Calculated properties

monoclinic Ca1 In2 O6 Si1 (space group Cc), external pressure of 6 GPa / HSE06 hybrid DFT / theoretical band gap Eg 3.90 eV
orthorhombic indium oxide (space group Cmc2₁), -3% (001) biaxial strain / HSEsol / theoretical band gap Eg 2.73 eV; vs measured: unstrained In2O3 (Ia-3): band gap 2.8 eV (indirect)
wurtzite zinc sulfide (space group P6₃mc) / HSE06 hybrid DFT / theoretical band gap Eg 3.36 eV; vs measured: band gap 3.91 eV (2H, 2 K, gap at Gamma)
Bi2Sn3Sb6 (space group R3m), at 0.5 GPa / DFT-LDA / theoretical band gap Eg 0.00 eV
orthorhombic lanthanum tantalate (space group Pbca) / GGA-PBEsol / theoretical band gap Eg 2.57 eV
monoclinic Au6 Ge1 In2 (space group C2/m) / r2SCAN meta-GGA / theoretical band gap Eg 0.00 eV
Sc8Pt4Cu2ZnCd (space group P2/m), -2.4% biaxial strain in the (001) plane / HISS / theoretical band gap Eg 0.00 eV
orthorhombic Br1 Cl1 H4 Hg2 N2 (space group Pmm2), -2.4% (001) biaxial strain / HSE06 hybrid DFT / theoretical band gap Eg 3.57 eV
HfPt2 (space group I4/mmm) / HSE06 hybrid DFT / theoretical band gap Eg 0.00 eV
BaCaTi2O6 (space group P4/mmm) / GW (G0W0@HSE06) / theoretical band gap Eg 3.58 eV
monoclinic zirconia, ε = -4.5% along [001], all other strain components zero / HSE06@PBE / theoretical band gap Eg 5.89 eV; vs measured: unstrained ZrO2 (monoclinic, P21/c): band gap 5.83 eV (direct)
monoclinic In1 Ni3 Pd3 Sn1 (space group Pm) / r2SCAN meta-GGA / theoretical band gap Eg 0.00 eV